First-principles data

DFT (r2SCAN) predicts that a dilute B solute on Ge's site in TiCuGe (Pnma) has a solution enthalpy at the solid solubility limit of 1.46 eV and a ΔV of -10.0 Å³ per solute atom.

DFT (r2SCAN) gives a dilute Co solute in Fe2AlB2 (Cmmm) (remark: it replaces Fe) a solution enthalpy at the solid solubility limit of 0.14 eV, a ΔV of 0.6 Å³ per solute atom and an impurity moment μ_imp of 1.0 μ_B.

DFT (r2SCAN) gives a dilute Cr dopant in LaAsS (Pnma, #62) (remark: it replaces As) a solution enthalpy at the solid solubility limit of 1.65 eV, a ΔV of 3.6 Å³ per solute atom and an impurity moment μ_imp of 3.9 μ_B.

DFT (r2SCAN) predicts that a dilute In dopant in D022 TiAl3 (I4/mmm, #139) (remark: it replaces Al) has a solution enthalpy at the solid solubility limit of 0.46 eV and a ΔV of 6.7 Å³ per solute atom.